At the r²SCAN level, tetragonal (P42/nmc) ZrO2 with Ge on 6.25% of the cation sites (clamped to the polar phase's (111) plane at -3% biaxial strain, in its own lowest orientation, one quasi-random Zr30Ge2O64 cell) (remark: not checked against measurements; the tetragonal cell is distorted, and is tetragonal only on average) shows a shortest pseudocubic lattice parameter of 5.070 Å, an intermediate pseudocubic lattice constant of 5.078 Å and a max(apc, bpc, cpc) of 5.288 Å.
At the r²SCAN level, an oxygen vacancy (V_O) in monoclinic hafnium oxide (O site, CN = 4 (Hf), d_avg = 2.20 Å, M = 0 μB (q = 0), 1 μB (q = -1)) (remark: the host also self-traps holes; such energies were too low in their lab check) shows a vertical emission energy for radiative capture of a hole by the defect in charge state -1 of 3.74 eV.
At the PBEsol on rescaled r2SCAN geometries level, the hydrogen interstitial (H_i) in tetragonal titanium aluminide (space group P4/mmm, No. 123) (ground-state configuration, H adjacent to 2 Al and 4 Ti, H2 gas as the H reservoir) (remark: not checked against measurements; run without spin, though r2SCAN would give the crystal moments) shows an E_sol (no ZPE) of -0.26 eV and an energy of solution corrected for zero-point vibrations using r2SCAN frequencies of -0.23 eV.
According to r²SCAN, an O atom (bonded to 1 In and 2 Ga; 3.10 Å from the defect) at interstitial H (charge +1; as a hydroxyl; nearest metals Ga at 2.4 Å, In at 2.7 Å, Ga at 3.3 Å, Zn at 3.5 Å and Ga at 3.7 Å) in reduced-density amorphous InGaZnO4 (ρ = 4.75 g cm⁻³) (remark: such values missed their lab check; a learned potential made the glass) has a C_Q(¹⁷O) of 3.75 MHz and a quadrupolar asymmetry of 0.68.